Simulation summary

SiO2 on Si(001) under 1.5% biaxial compression, Si atom (bonded to 4 O at 1.59 to 1.61 Å; 6.1 Å into the amorphous SiO2 from the interface) in a stack by HSE06 (remark: one small model of the interface) => ground-state intrinsic atomic orbital charge q<sub>IAO</sub> of Si 1.86 e